DFT results

Crystal & Symmetry & Case & Theory & Remark & Surface energy σ [J/m^2] \\
\hline
As4S4 & C2/c & (10-1) surface & r2SCAN & - & 0.06 \\
Bi3 Ca5 O1 (101) surface & #140 & - & r2SCAN & - & 0.61 \\
Li1 Pt3 Sc4 (314) surface & #139 & - & r2SCAN & - & 1.47 \\
Co2 Mg3 Y4 (10$\bar{1}$) surface & #10 & - & r2SCAN+rVV10 & - & 0.99 \\
Ni1 Pb1 Zr1 (331) surface & #216 & non-spin-polarized & r2SCAN+rVV10 & may be polar & 2.11 \\
As1 Cu3 Se4 (112) surface & #121 & - & r2SCAN+rVV10 & - & 0.47 \\
Sc3CuAl3Si2 & P-62m & (10-10) surface & r2SCAN & - & 1.38 \\
manganese metal (100) surface & #213 & - & r2SCAN & - & 1.86 \\
BaCeO3 & Pm-3m & (100) surface & r2SCAN+rVV10 & - & 0.93 \\
cubic potassium aluminate (111) surface & - & - & r2SCAN & perhaps lowered by a distortion & 1.03 \\
Nb36MnSi23 & Pmm2 & (111) surface & r2SCAN & - & 2.40 \\
Ba1 Ga1 N1 (131) surface & #63 & - & r2SCAN & - & 0.61 \\
Au1 Sb4 Zr2 (001) surface & #115 & - & r2SCAN+rVV10 & - & 0.61 \\
Mo1 O4 Sr2 (010) surface & #64 & - & r2SCAN+U & - & 1.03 \\
beta-thallium tellurite (001) surface & - & - & r2SCAN+rVV10 & - & 0.22 \\
Au3 N20 O56 Sb1 (101) surface & #2 & - & r2SCAN+rVV10 & - & 0.20 \\
SrBe2P2 & I4/mmm & (105) surface & r2SCAN & - & 0.69 \\
Ga3 Ti2 Zr3 (10$\bar{1}$0) surface & #193 & - & r2SCAN+rVV10 & - & 2.13 \\
Cd7 Co1 Cu16 S16 Sn8 Te16 (111) surface & #42 & - & r2SCAN+rVV10 & - & 0.50 \\
Br6 Gd1 Rb3 (131) surface & #5 & - & r2SCAN+rVV10 & - & 0.21 \\
A15 Mo$_3$Ge (110) surface & #223 & - & r2SCAN & - & 2.48 \\
Nd2CuGe3 & Fmmm & (111) surface & r2SCAN & - & 0.93 \\
Ag2BeSnS4 & I-42m & (001) surface & r2SCAN+rVV10 & - & 0.69 \\
Al5 Hf2 Ni3 (210) surface & #225 & non-spin-polarized & r2SCAN & - & 1.64 \\